Simulation summary

CdHgCl$_{2}$Br$_{2}$ (No. 11), P21/m order with 67% unlike pairs by HSEsol (remark: doubtful: it includes the strain energy of another functional's geometry) -> relative energy vs. the P21/m ordering with 0% heteroatomic pairs 0.450 meV atom⁻¹